Simulation summary

Within r2SCAN with spin–orbit coupling, C14 HfAl2 [P63/mmc] (remark: The undoped crystal's own electrons and holes change the coefficient by 10 μV/K or more up to 10²¹ per cm³ at 300 K, up to 10²¹ at 600 K and up to 10²¹ at 900 K, and the second set's often at heavier doping and lower temperature too. Those values, of which some even have their sign reversed, hang on the overlap, and on giving electrons and holes the same relaxation time. HSE06 gives these bands no gap) is found to have a Seebeck tensor component S_aa at 600 K without doping of 0 μV/K.
Within r2SCAN+U+rVV10, TlHgCoCl5 [C2/c] is found to have an electric field gradient V_zz at Hg of -23.4 ×10²¹ V/m², an EFG asymmetry parameter η at the Hg site of 0.21, a Hg quadrupolar coupling constant C_Q (absolute value) of 219 MHz and a highest nuclear quadrupole resonance frequency of mercury of 110 MHz.
Within r2SCAN with spin–orbit coupling, LaFeGa2 [Cmcm] is found to have a La orbital moment for magnetization along the b axis of -0.013 μB, a Fe orbital moment for magnetization along the b axis of 0.069 μB, a Ga orbital moment for magnetization along the b axis of -0.003 μB, a La orbital moment for magnetization along the a axis of -0.003 μB, a Fe orbital moment for magnetization along the a axis of 0.056 μB and a Ga orbital moment for magnetization along the a axis of -0.001 μB.
Within r2SCAN, the Sc2O3/1L-MoTe2 interface (remark: a learned potential made the glass; this method failed its lab check) is found to have a gate dielectric density of 3.718 g/cm3 and an ion-clamped dielectric constant of the insulator of 4.258.
Within r2SCAN, Ba2Rh3PdSn4 [P-4m2] is found to have a shear modulus of 12.5 GPa, a modulus of elasticity of 35.7 GPa and a universal elastic anisotropy index of 2.2.
Ba on the Mg site in BaMg(CO3)2 (barium magnesium carbonate) [R-3c] (defect formation energy minimized over growth conditions) was studied in r2SCAN with HSE06 band edges (remark: further charges may be stable), where its energy of defect formation with the Fermi level at the gap centre equals 2.10 eV.
Within r2SCAN with spin–orbit coupling, Y2Mn2Ge2C [C2/m] is found to have a Mn orbital moment for magnetization along the b axis of 0.008 μB and an orbital moment of Mn with magnetisation in the [0.28 0 1] direction of 0.007 μB.
Ba5TaN4F2 [Amm2] was studied in HSE06, where its computed VBM–CBM gap equals 0.94 eV.
the RhTe(10-11)/Cu2MgSiSe4(010) interface was studied in r2SCAN+rVV10 (remark: this method failed a lab check: work of separation), where its ideal work of separation equals 0.30 J/m².
A Ta substitutional on Mo in RbMoO3(IO3) (rubidium molybdenyl iodate) [Pna21] (reservoirs: phases into which the host would decompose) was studied in r2SCAN with HSE06 band edges, where its energy of defect formation with the Fermi level at the gap centre equals 0.99 eV.
Within r2SCAN, the 197Au Mössbauer spectrum of Ta8Au [I4/mmm] is found to have a Mössbauer quadrupole splitting of gold of 0.76 mm/s, an electric field gradient V_zz at Au of 7.13 ×10²¹ V/m² and an EFG asymmetry parameter η at the Au site of 0.00.
La4PdAg [P4/mcc] was studied in r2SCAN, where its electric field gradient V_zz at La equals -10.8 ×10²¹ V/m², its EFG asymmetry parameter η at the La site equals 0.74, its La quadrupolar coupling constant C_Q (absolute value) equals 53.7 MHz, its highest nuclear quadrupole resonance frequency of lanthanum equals 10.8 MHz, its electric field gradient V_zz at Pd equals -2.75 ×10²¹ V/m² and its EFG asymmetry parameter η at the Pd site equals 0.00.
N-type carriers in 57R-silicon carbide was studied in HSE06 with spin–orbit coupling, where its thermoelectric power at 900 K and a carrier density of 1e+18 cm⁻³ equals -606 μV/K, its thermoelectric power at 900 K and a carrier density of 1e+19 cm⁻³ equals -409 μV/K, its thermoelectric power at 900 K and a carrier density of 1e+20 cm⁻³ equals -228 μV/K and its thermoelectric power at 900 K and a carrier density of 1e+21 cm⁻³ equals -100 μV/K.
Within r2SCAN, La2ScHfPt2 [Ibam] is found to have an electric field gradient V_zz at Pt of 13.4 ×10²¹ V/m² and an EFG asymmetry parameter η at the Pt site of 0.11.
Within r2SCAN with spin–orbit coupling, Fe5Rh4Ir [P4/mmm] is found to have a magnetocrystalline anisotropy K of 0.51 MJ/m³, a magnetic anisotropy energy (MAE) of 0.085 meV per magnetic atom, an anisotropy field of 0.66 T, a κ (magnetic hardness) of 0.42 and a theoretical limit of the magnetic energy product (BH)_max of 662 kJ/m³.
N-type carriers in Bi7Ta3O18 [C2/m] was studied in HSE06, where its thermoelectric power at room temperature and a carrier density of 1e+18 cm⁻³ equals -512 μV/K, its thermoelectric power at room temperature and a carrier density of 1e+19 cm⁻³ equals -316 μV/K, its thermoelectric power at room temperature and a carrier density of 1e+20 cm⁻³ equals -143 μV/K and its thermoelectric power at room temperature and a carrier density of 1e+21 cm⁻³ equals -49 μV/K.
a Ni2In/InAlAs2(001) stack was studied in r2SCAN with HSE06 band edges (remark: this method failed its lab check), where its electron barrier height equals 0.61 eV and its hole barrier height equals 0.75 eV.
Within r2SCAN, Sr2HfIrO6 [Fm-3m] is found to have a Curie temperature T_C of 213 K, a molecular-field ordering temperature of 316 K, a Weiss temperature θ_W of 316 K and a bandwidth of the spin-wave dispersion of 236 meV.
Within HSE06, Cu on Al's site in amorphous AlN (mean over sites) (remark: this method missed its lab check in oxides; a learned potential made the glass; only 3 of 6 sites gave a value) is found to have a vertical transition level (-1 → 0) relative to the valence band maximum of 0.48 eV and a vertical transition level (-1 → 0), depth below the conduction band minimum of 3.12 eV.
The 197Au Mössbauer spectrum of TaAu [P4/nmm] was studied in r2SCAN, where its Mössbauer quadrupole splitting of gold equals -0.50 mm/s, its electric field gradient V_zz at Au equals -4.71 ×10²¹ V/m² and its EFG asymmetry parameter η at the Au site equals 0.00.
Mn2MoGe [I4/mmm] was studied in r2SCAN with spin–orbit coupling, where its magnetocrystalline anisotropy K equals -0.22 MJ/m³ and its magnetic anisotropy energy (MAE) equals -0.039 meV per magnetic atom.
The 193Ir Mössbauer spectrum of Mg2Rh9Ir [P4/mmm] was studied in r2SCAN, where its Mössbauer quadrupole splitting of iridium equals -0.40 mm/s, its electric field gradient V_zz at Ir equals -2.61 ×10²¹ V/m² and its EFG asymmetry parameter η at the Ir site equals 0.00.
Within r2SCAN, Sr2LaTaO6 [P21/c] is found to have an electron polaron effective mass of 1.9 mₑ.
ordered Cd0.8Zn0.2Te [R3m] was studied in r2SCAN with spin–orbit coupling (remark: The undoped crystal's own electrons and holes change the coefficient by 10 μV/K or more up to 10¹⁸ per cm³ at 900 K, and the second set's often at heavier doping and lower temperature too. Those values hang on the gap, and on giving electrons and holes the same relaxation time. r2SCAN usually makes a gap too narrow. HSE06 gives these bands a gap of 1.28 eV), where its intrinsic electrical conductivity in the c direction divided by the relaxation time at 600 K equals 0.00027 ×10¹⁸ per Ω m s and its intrinsic electrical conductivity in the c direction divided by the relaxation time at 900 K equals 0.0097 ×10¹⁸ per Ω m s.